{"formula": "RuAl", "sg": "Pm-3m", "case": "B migration by the interstitial mechanism, under 1 bar each of B2H6 and H2, as if the solution stayed dilute and no compound formed", "xc": "RPBE + harmonic transition-state theory on rescaled r2SCAN geometries and vibrations", "remark": "not checked against measurements; beyond the dilute limit, so only a formal value", "log10 permeability in atoms/(m·s) at 400 °C": 12.7, "log10 permeability in atoms/(m·s) at 800 °C": 18.7}